formula & symmetry & system & theory & remark & result \\
\hline
tetragonal Co$_{8}$Ru & No. 139 & - & MACE-MPA-0 (machine-learned potential) & - & minimum optical phonon frequency ω$_{min}$ at the Γ point (imaginary modes negative) 137.7 cm^-1 \\
monoclinic ScTaFeGe$_{2}$ & No. 12 & - & MACE-MPA-0 (machine-learned potential) & - & minimum optical phonon frequency ω$_{min}$ at the Γ point (imaginary modes negative) 43.62 cm^-1 \\
rhombohedral Ge$_{6}$Si$_{3}$C & No. 160 & - & PET-MAD-S 1.6 (machine-learned potential) & - & minimum optical phonon frequency ω$_{min}$ at the Γ point (imaginary modes negative) 54.68 cm^-1 \\
hexagonal Mg$_{3}$RuPd$_{2}$Ge$_{3}$ & No. 189 & - & PET-OMAD-S (machine-learned potential) & - & minimum optical phonon frequency ω$_{min}$ at the Γ point (imaginary modes negative) 104.5 cm^-1 \\
Ga3In3As4Sb2 & P3m1 & - & PET-OMAD-S (machine-learned potential) & - & minimum optical phonon frequency ω$_{min}$ at the Γ point (imaginary modes negative) 15.65 cm^-1 \\
cubic Cu$_{3}$PS$_{4}$ & No. 215 & - & DFT (PBEsol) & - & minimum optical phonon frequency ω$_{min}$ at the Γ point (imaginary modes negative) 72.85 cm^-1 \\
rhombohedral Sr$_{4}$AgAu$_{2}$Bi & No. 166 & - & PET-OMat-S (machine-learned potential) & - & minimum optical phonon frequency ω$_{min}$ at the Γ point (imaginary modes negative) 36.47 cm^-1 \\
trigonal CdHgZn$_{4}$Se$_{6}$ & No. 156 & - & MACE-MPA-0+D3(BJ) (machine-learned potential) & - & minimum optical phonon frequency ω$_{min}$ at the Γ point (imaginary modes negative) 17.40 cm^-1 \\
orthorhombic HfAu$_{5}$ & No. 65 & - & PET-OMat-S (machine-learned potential) & - & minimum optical phonon frequency ω$_{min}$ at the Γ point (imaginary modes negative) 51.92 cm^-1 \\
rhombohedral CuNi$_{2}$IO$_{6}$ & No. 146 & - & DFT (r2SCAN) & doubtful & minimum optical phonon frequency ω$_{min}$ at the Γ point (imaginary modes negative) 102.1 cm^-1 \\
rhombohedral Zn$_{3}$InAlS$_{6}$ & No. 146 & - & PET-OMat-S (machine-learned potential) & - & minimum optical phonon frequency ω$_{min}$ at the Γ point (imaginary modes negative) 65.40 cm^-1 \\
trigonal Ni$_{4}$In$_{3}$Sn$_{3}$ & No. 156 & - & PET-OMat-S (machine-learned potential) & - & minimum optical phonon frequency ω$_{min}$ at the Γ point (imaginary modes negative) 59.45 cm^-1 \\
hexagonal SrPtNi$_{4}$ & No. 187 & - & SevenNet-l3i5 (machine-learned potential) & - & minimum optical phonon frequency ω$_{min}$ at the Γ point (imaginary modes negative) 90.35 cm^-1 \\
tetragonal Co$_{3}$MoRu$_{3}$Ta & P$\bar{4}$m2, No. 115 & - & SevenNet-0 (machine-learned potential) & - & minimum optical phonon frequency ω$_{min}$ at the Γ point (imaginary modes negative) 64.90 cm^-1 \\
trigonal MgZn$_{5}$Te$_{6}$ & No. 156 & - & MACE-MPA-0 (machine-learned potential) & - & minimum optical phonon frequency ω$_{min}$ at the Γ point (imaginary modes negative) 23.31 cm^-1 \\
InGa2Al2P5 & I-4m2 & - & GFN1-xTB (tight binding) & - & minimum optical phonon frequency ω$_{min}$ at the Γ point (imaginary modes negative) 60.01 cm^-1 \\
UBi2O6 & P-3m1 & - & r²SCAN+D4 & - & minimum optical phonon frequency ω$_{min}$ at the Γ point (imaginary modes negative) 64.07 cm^-1; mean electronic dielectric constant ε$_{∞}$ 7.028; isotropically averaged refractive index n(λ → ∞) 2.651; birefringence n$_{∥}$ − n$_{⊥}$ relative to the optic axis -0.031 \\
trigonal CoPtPd$_{2}$Si$_{5}$ & No. 156 & - & PET-OMat-S (machine-learned potential) & - & minimum optical phonon frequency ω$_{min}$ at the Γ point (imaginary modes negative) 20.91 cm^-1 \\
orthorhombic Cd$_{2}$Zn$_{2}$SeTe$_{3}$ & No. 42 & - & Stillinger-Weber (force field) & - & minimum optical phonon frequency ω$_{min}$ at the Γ point (imaginary modes negative) 77.90 cm^-1 \\
rutile-type PdF$_{2}$ & No. 136 & - & DFT (r2SCAN) & - & minimum optical phonon frequency ω$_{min}$ at the Γ point (imaginary modes negative) -174.6 cm^-1 \\
cubic ZrRuFePb & No. 216 & - & SevenNet-0 (machine-learned potential) & - & minimum optical phonon frequency ω$_{min}$ at the Γ point (imaginary modes negative) 72.73 cm^-1 \\
rhombohedral FrNa$_{2}$Ag$_{3}$Sb$_{2}$ & No. 166 & - & PET-MAD-S 1.6 (machine-learned potential) & - & minimum optical phonon frequency ω$_{min}$ at the Γ point (imaginary modes negative) 44.61 cm^-1 \\
gray As & No. 166 & - & DFT (LDA) & - & minimum optical phonon frequency ω$_{min}$ at the Γ point (imaginary modes negative) 164.3 cm^-1 \\
orthorhombic In$_{5}$Al$_{2}$P$_{5}$As$_{2}$ & No. 44 & - & SevenNet-0+D3(BJ) (machine-learned potential) & - & minimum optical phonon frequency ω$_{min}$ at the Γ point (imaginary modes negative) 35.08 cm^-1 \\
monoclinic Hg$_{2}$Zn$_{3}$Se$_{3}$Te$_{2}$ & No. 8 & - & PET-OMAD-S+D3(BJ) (machine-learned potential) & - & minimum optical phonon frequency ω$_{min}$ at the Γ point (imaginary modes negative) 22.38 cm^-1 \\
C6H14O5 & C2 & at 1.5 GPa & rVV10 & - & minimum optical phonon frequency ω$_{min}$ at the Γ point (imaginary modes negative) 73.42 cm^-1 \\
tetragonal USi$_{2}$ & No. 141 & - & DFT (PBEsol) & - & minimum optical phonon frequency ω$_{min}$ at the Γ point (imaginary modes negative) 99.41 cm^-1 \\
cubic Sc$_{3}$TiO & No. 221 & - & DFT (PBEsol) & not the ground state & minimum optical phonon frequency ω$_{min}$ at the Γ point (imaginary modes negative) 185.4 cm^-1 \\
orthorhombic Ti$_{4}$PtCu$_{3}$ & No. 25 & - & PET-OMat-S (machine-learned potential) & - & minimum optical phonon frequency ω$_{min}$ at the Γ point (imaginary modes negative) 85.44 cm^-1 \\
tetragonal MnCoSn & No. 107 & - & DFT (r2SCAN) & - & minimum optical phonon frequency ω$_{min}$ at the Γ point (imaginary modes negative) 133.2 cm^-1 \\
rhombohedral BeCd$_{6}$Se$_{7}$ & No. 146 & - & DFT (PBEsol) & - & minimum optical phonon frequency ω$_{min}$ at the Γ point (imaginary modes negative) 43.82 cm^-1 \\
orthorhombic C$_{6}$H$_{10}$N$_{2}$O$_{4}$ & No. 72 & 3 GPa & r²SCAN+D3(BJ) & - & minimum optical phonon frequency ω$_{min}$ at the Γ point (imaginary modes negative) 84.00 cm^-1 \\